Within one-shot HSE06 on r2SCAN+rVV10 orbitals and geometries, a free-standing (100) film of 8 cation layers cut from polar orthorhombic (Pca21) Hf0.5Zr0.5O2 (polar axis c, Hf and Zr in alternate planes, with 2 × (O replaced by 2 F) on each face per 26 Å² cell) (remark: not checked against measurements) is found to have a surface energy per unit area (mean of both faces, relative to the crystal and free HF and H2O at 0 K) of -1.1 J/m2, an excess energy over the bulk monoclinic (P21/c) polymorph and free HF and H2O molecules at 0 K of -150.6 meV per cation, an E_rel of the parent crystal (reference: bulk monoclinic P21/c) of 66.1 meV per cation, an energy of the exchange reaction between the bare film and HF, evolving H2O, per O replaced by 2 F (negative if exothermic) of -2.027 eV and an ionisation potential shift relative to the clean slab (measured from the bulk valence band maximum, averaged over the two faces) of 1.51 eV. a free-standing (010) film of 6 cation layers cut from polar orthorhombic (Pca21) HfO2 (polar axis c, with 1 × (O added as a peroxide) on each face per 26 Å² cell) was studied in r2SCAN on r2SCAN+rVV10 geometries (remark: not checked against measurements), where its surface energy per unit area (mean of both faces, relative to the crystal and free O2 at 0 K) equals 2.1 J/m2, its E_rel w.r.t. monoclinic P21/c bulk and O2(g) at 0 K equals 643.5 meV per cation, its E_rel of the parent crystal (reference: bulk monoclinic P21/c) equals 61.7 meV per cation, its energy to add oxygen from O2 to the adsorbate-free film as peroxide, per added atom (negative if downhill) equals 0.073 eV and its magnitude of the vacuum potential step across the slab equals 0.00 eV. Within PBEsol on r2SCAN+rVV10 geometries, a vacuum-separated ZrO2 (001) slab containing 6 cation planes and constructed from the non-centrosymmetric orthorhombic structure (space group Pca2_1) (P along c, 1 F⁻ adsorbed on the P+ surface and 1 F substituting for O on the P− surface per 27 Å²) (remark: not checked against measurements) is found to have a surface energy per unit area (mean of both faces, relative to the crystal and free HF and H2O at 0 K) of 1.0 J/m2, an excess energy over the bulk monoclinic (P21/c) polymorph and free HF and H2O molecules at 0 K of 320.2 meV per cation, an E_rel of the parent crystal (reference: bulk monoclinic P21/c) of 52.3 meV per cation and a difference in vacuum energy level, positively poled face minus negatively poled face of -1.02 eV. Within one-shot HSE06 on r2SCAN+rVV10 orbitals and geometries, a free-standing (001) film of 10 cation layers cut from rutile (P42/mnm) TiO2 (at +2% biaxial strain, bare) (remark: not checked against measurements) is found to have a surface energy per unit area (mean of both faces, relative to the equally strained crystal) of 1.3 J/m2.